Simulation summary

DFT (PBEsol) predicts that a neutral Ta-on-In antisite in Ta2NbIn2S6 (space group C2) (33-atom cell, from the pure elements) has a defect formation energy of 2.99 eV.